Computed values

When the (110) ordered Ge<sub>0.875</sub>Si<sub>0.125</sub> surface in C2/m, #12 (H-terminated 13.0 Å slab) is calculated with PBE+D3, the valence band maximum below the vacuum level is 4.42 eV. When the neutral Ca vacancy (next to 3 O and 3 S) in Ca<sub>6</sub>O<sub>4</sub>SeS in P-3m1, #164 (36 atoms/cell) is calculated with PBEsol, the average outward displacement of the defect's nearest neighbors is 0.105 angstrom and the maximum atomic displacement in the host lattice is 0.247 angstrom. When FeSi-type CrSi is calculated with r2SCAN (remark: doubtful: it includes the strain energy of another functional's geometry), the formation energy is -0.10 eV per atom. As measured, it has a formation enthalpy of -53.3 kJ/mol (298 K, Knudsen effusion mass spectrometry). We ran PBE on the (11-20) 9R-ZnS surface (slab thickness = 7.5 Å) and found that its valence band maximum below the vacuum level is 6.31 eV. In experiments on ZnS (phase not stated), the ionisation energy is 7.5 eV (photothreshold). We ran PBE on the (010) PdNiGeSi surface in P2<sub>1</sub>/m, #11 (slab thickness = 5.2 Å) and found that its ⟨d<sub>NN</sub>⟩ is 2.312 angstrom, its film thickness measured between the outermost atomic centers is 3.405 angstrom and its shortest interatomic distance is 2.231 angstrom. When Ti2TaVO8 in Pmm2 is calculated with PBE (remark: doubtful: it includes the strain energy of another functional's geometry), the formation energy is -2.79 eV per atom. When the (11-20) GaAlO<sub>3</sub> surface in R-3, #148 (slab thickness = 9.8 Å) is calculated with PBEsol, the valence band maximum below the vacuum level is 7.09 eV. When ordered CuS<sub>0.5</sub>Te<sub>0.5</sub> in P4mm, #99 is calculated with LDA, the DOS within ~0.4 eV of E<sub>F</sub> is 0.545 states/eV per atom. When La3YO4I4 in I4mm is calculated with PBE+D3(BJ), the harmonic mean of the directional hole effective masses is 0.640 m₀, the G<sub>H</sub> is 23.14 GPa, the Young's modulus (Voigt–Reuss–Hill average) is 56.25 GPa, the highest zone-center phonon frequency of the computed cell is 524.3 cm^-1, the LaOI–YOI mixing energy (P4/nmm endmembers as reference) is 9.832 meV/atom and the ν (Hill average) is 0.215. We ran LDA on In substituting for Sn in NbSnS4 in P-3m1 (1 in 4) and found that its DOS within ~0.4 eV of E<sub>F</sub> is 0.432 states/eV per atom. When a substitutional Ag dopant in fcc Ni (site fraction 1/27) is calculated with PBE, the lattice parameter along the a axis is 3.546 angstrom, the average distance from the dopant site to its 12 nearest neighbors is 2.561 angstrom and the atomic volume change ΔΩ/Ω<sub>0</sub> is 2.326 %. When the (100) GdFe<sub>2</sub>Ge<sub>2</sub> surface in I4/mmm, #139 (slab thickness = 4.0 Å) is calculated with PBEsol, the total magnetic moment per atom is 1.90 μB per atom.